Simulation summary

Ti(OiPr)4 adsorbed on bare Ru(0001), molecularly adsorbed at 0.63 per nm²
functional: vdW-DF2
length of the shortest adsorbate-to-surface O-Ru bond: 2.31 angstrom